Computed values

Ni5Ca2B4 [C2/m]
functional: r²SCAN
smallest boron–boron separation d_min: 1.66 Å
distance between the nearest nickel and boron atoms: 1.99 Å
distance between the nearest calcium and boron atoms: 2.78 Å

MgTiRh2 [Fm-3m]
functional: r²SCAN
distance between the nearest magnesium and rhodium atoms: 2.66 Å
distance between the nearest titanium and rhodium atoms: 2.66 Å

PdPtTe3 [R-3m]
functional: r²SCAN+rVV10
distance between the nearest palladium and tellurium atoms: 2.62 Å
distance between the nearest platinum and tellurium atoms: 2.69 Å

C7H5FeNO5 [P21/c]
functional: r²SCAN+rVV10
distance between the nearest hydrogen and oxygen atoms: 0.97 Å
distance between the nearest hydrogen and carbon atoms: 1.08 Å
distance between the nearest carbon and oxygen atoms: 1.26 Å
distance between the nearest nitrogen and carbon atoms: 1.33 Å
smallest carbon–carbon separation d_min: 1.38 Å
distance between the nearest iron and oxygen atoms: 2.00 Å

C6H15BaO13P3 [P-1]
functional: r²SCAN+rVV10
distance between the nearest hydrogen and oxygen atoms: 0.97 Å
distance between the nearest hydrogen and carbon atoms: 1.08 Å
smallest carbon–carbon separation d_min: 1.39 Å
distance between the nearest phosphorus and oxygen atoms: 1.48 Å
distance between the nearest barium and oxygen atoms: 2.63 Å

OsPrH5 [Cmcm]
functional: r²SCAN
distance between the nearest osmium and hydrogen atoms: 1.69 Å
distance between the nearest praseodymium and hydrogen atoms: 2.39 Å

Ni20Zr6P13 [P-6]
functional: r²SCAN
distance between the nearest nickel and phosphorus atoms: 2.13 Å
distance between the nearest zirconium and phosphorus atoms: 2.76 Å

AlCa4Si3 [Pmm2]
functional: r²SCAN
smallest silicon–silicon separation d_min: 2.47 Å
distance between the nearest aluminum and silicon atoms: 2.51 Å
distance between the nearest calcium and silicon atoms: 3.12 Å
distance between the nearest calcium and aluminum atoms: 3.15 Å

ThCs4O4 [C2/m]
functional: r²SCAN+rVV10
distance between the nearest thorium and oxygen atoms: 2.28 Å
distance between the nearest cesium and oxygen atoms: 2.74 Å

Sc4MgRhCu2 [R-3m]
functional: r²SCAN
distance between the nearest scandium and rhodium atoms: 2.66 Å
distance between the nearest scandium and copper atoms: 2.75 Å
distance between the nearest scandium and magnesium atoms: 2.95 Å

V4GeSiN2 [P-6m2]
functional: r²SCAN
distance between the nearest vanadium and nitrogen atoms: 2.01 Å
distance between the nearest vanadium and silicon atoms: 2.59 Å
distance between the nearest vanadium and germanium atoms: 2.65 Å

Zn5Ir7B3 [Pmma]
functional: r²SCAN
distance between the nearest iridium and boron atoms: 2.12 Å
distance between the nearest zinc and boron atoms: 2.53 Å
distance between the nearest iridium and zinc atoms: 2.59 Å
smallest zinc–zinc separation d_min: 2.63 Å

ZrRb2At6 [Fm-3m]
functional: r²SCAN+rVV10
distance between the nearest zirconium and astatine atoms: 2.96 Å
distance between the nearest rubidium and astatine atoms: 4.17 Å

ZrIrGe [Pnma]
functional: r²SCAN
distance between the nearest iridium and germanium atoms: 2.50 Å
distance between the nearest zirconium and germanium atoms: 2.83 Å

Li2CrV(P2O7)2 [P1]
functional: r²SCAN+U
distance between the nearest phosphorus and oxygen atoms: 1.51 Å
distance between the nearest lithium and oxygen atoms: 1.94 Å
distance between the nearest chromium and oxygen atoms: 1.95 Å
distance between the nearest vanadium and oxygen atoms: 1.96 Å

Pt5Mg2Li [I4/mmm]
functional: r²SCAN
distance between the nearest lithium and platinum atoms: 2.75 Å
distance between the nearest magnesium and platinum atoms: 2.75 Å
smallest platinum–platinum separation d_min: 2.75 Å

Nb4AuP2S20 [C2/c]
functional: r²SCAN+rVV10
distance between the nearest phosphorus and sulfur atoms: 2.02 Å
smallest sulfur–sulfur separation d_min: 2.03 Å
distance between the nearest gold and sulfur atoms: 2.31 Å
distance between the nearest niobium and sulfur atoms: 2.47 Å

RhTe6I3 [R-3c]
functional: r²SCAN+rVV10
distance between the nearest rhodium and tellurium atoms: 2.69 Å
distance between the nearest tellurium and iodine atoms: 3.09 Å

PdEu2SrO5 [P4/mbm]
functional: r²SCAN
distance between the nearest palladium and oxygen atoms: 1.98 Å
distance between the nearest europium and oxygen atoms: 2.24 Å
distance between the nearest strontium and oxygen atoms: 2.90 Å

InCo4Zr [F-43m]
functional: r²SCAN
smallest cobalt–cobalt separation d_min: 2.43 Å
distance between the nearest cobalt and indium atoms: 2.88 Å
distance between the nearest zirconium and cobalt atoms: 2.88 Å

C9H11NOS [P-1]
functional: r²SCAN+rVV10
distance between the nearest carbon and hydrogen atoms: 1.08 Å
distance between the nearest carbon and nitrogen atoms: 1.16 Å
distance between the nearest carbon and oxygen atoms: 1.24 Å
smallest carbon–carbon separation d_min: 1.35 Å
distance between the nearest carbon and sulfur atoms: 1.71 Å

alpha-Cd3P2 [P42/nmc]
functional: r²SCAN
distance between the nearest cadmium and phosphorus atoms: 2.52 Å

CaRhPdAs2 [I-4m2]
functional: r²SCAN
distance between the nearest palladium and arsenic atoms: 2.49 Å
distance between the nearest rhodium and arsenic atoms: 2.49 Å
distance between the nearest calcium and arsenic atoms: 3.27 Å

Np2NaCs3Se6 [C2/m]
functional: r²SCAN+rVV10
distance between the nearest neptunium and selenium atoms: 2.84 Å
distance between the nearest sodium and selenium atoms: 3.04 Å
distance between the nearest cesium and selenium atoms: 3.49 Å

NpKTeSe [R3m]
functional: r²SCAN+rVV10
distance between the nearest neptunium and selenium atoms: 2.97 Å
distance between the nearest neptunium and tellurium atoms: 3.16 Å
distance between the nearest potassium and selenium atoms: 3.35 Å

Pd2Mg2Si [C2/c]
functional: r²SCAN
distance between the nearest palladium and silicon atoms: 2.38 Å
distance between the nearest magnesium and palladium atoms: 2.77 Å

MnCd2I6 [P-31m]
functional: r²SCAN+U+rVV10
distance between the nearest manganese and iodine atoms: 2.93 Å
distance between the nearest cadmium and iodine atoms: 2.99 Å

Cu2CaF9 [P321]
functional: r²SCAN
distance between the nearest copper and fluorine atoms: 1.82 Å
distance between the nearest calcium and fluorine atoms: 2.25 Å

TaPa3K4N8 [R-3m]
functional: r²SCAN
distance between the nearest tantalum and nitrogen atoms: 2.17 Å
distance between the nearest protactinium and nitrogen atoms: 2.27 Å
distance between the nearest potassium and nitrogen atoms: 2.91 Å

Tl2FrF7 [Cmmm]
functional: r²SCAN
distance between the nearest thallium and fluorine atoms: 2.18 Å
distance between the nearest francium and fluorine atoms: 3.09 Å

CdHgKF6 [P312]
functional: r²SCAN
distance between the nearest mercury and fluorine atoms: 2.19 Å
distance between the nearest cadmium and fluorine atoms: 2.22 Å
distance between the nearest potassium and fluorine atoms: 2.67 Å

Sr2Ga3Ge [Fmmm]
functional: r²SCAN
smallest gallium–gallium separation d_min: 2.45 Å
distance between the nearest gallium and germanium atoms: 2.48 Å
distance between the nearest strontium and germanium atoms: 3.39 Å